First-principles data

Os replacing one Pd atom in isolated 1L pentagonal PdSe2 / rev-vdW-DF2 (remark: such values missed their lab check) / transition level above valence band (+1/0): -0.26 eV / transition level below conduction band (+1/0): 1.65 eV / transition level relative to the vacuum level (+1/0): -5.86 eV / transition level above valence band (0/-1): 1.03 eV / transition level below conduction band (0/-1): 0.36 eV / transition level relative to the vacuum level (0/-1): -4.57 eV
Si2N2O [Cmc21], Bi on Si's site, in its lowest form at each charge / hybrid DFT (HSE06) (remark: a doubtful state; not checked against measurements) / transition level above valence band (0/-1): 2.48 eV / pressure coefficient of the transition level's height above the valence band (0/-1): 27 meV/GPa / pressure coefficient of the transition level's depth below the conduction band (0/-1): 31 meV/GPa
ordered Ga0.25Al0.75P [P-43m], boron dopant on a phosphorus site, an ordered alloy / hybrid DFT (HSE06) / transition level above valence band (0/-1): 0.55 eV / transition level below conduction band (0/-1): 1.75 eV / transition level above valence band (-1/-2): 1.19 eV / transition level below conduction band (-1/-2): 1.11 eV
ordered Mg0.5Zn0.5O [Pmc21], niobium dopant on a magnesium site, an ordered alloy / hybrid DFT (HSE06) (remark: a less sure level; may be too deep; less sure for a partly filled d or f shell; the host's gap may be too narrow) / transition level above valence band (+2/+1): 3.56 eV / transition level below conduction band (+2/+1): 0.31 eV
2H-molybdenum diselenide [P63/mmc], gold dopant on a molybdenum site / r²SCAN+rVV10 with HSE06 band edges (remark: spin-orbit coupling matters here, and is left out; less sure for a partly filled d or f shell) / transition level above valence band (+1/0): 0.25 eV / transition level below conduction band (+1/0): 1.14 eV / transition level above valence band (0/-1): 0.73 eV / transition level below conduction band (0/-1): 0.67 eV
monoclinic hafnium oxide [P21/c], vacancy-scandium pair (V_O–Sc_Hf), in its lowest form at each charge / DD-r²SCAN (remark: its two charges lie on unlike sites or axes; not checked against measurements) / transition level above valence band (+1/0): 4.44 eV / pressure coefficient of the transition level's height above the valence band (+1/0): 0 meV/GPa / pressure coefficient of the transition level's depth below the conduction band (+1/0): 8 meV/GPa
4H-silicon carbide, hydrogen at an interstitial site neighboring a vanadium dopant on a silicon site, on the quasi-cubic site of Si, net spin 0 μB at charge +2 and 1 μB at charge +1 / hybrid DFT (HSE06) / transition level above valence band (+2/+1): 0.66 eV / transition level below conduction band (+2/+1): 2.48 eV
ordered Hf0.5Zr0.5O2 [P-1], potassium dopant on a hafnium site, an ordered alloy / r²SCAN with HSE06 band edges + a polaron self-interaction correction (remark: a charge may not be stable; the host's gap may be too narrow; the carriers probably lie mostly on the host's atoms) / transition level above valence band (-2/-3): 1.75 eV / transition level below conduction band (-2/-3): 3.63 eV